Computed values

Within DFT (r2SCAN), a V_O filled by one H in amorphous In-Si-O, In:Si = 5:1 (remark: a learned potential made the glass; not checked against measurements; leaves out levels buried in the valence band; some of its traps are shallow in r2SCAN, and may ionise in a larger cell) is found to have a σ(occupied KS defect level) over sites, q = -1 of 0.27 eV.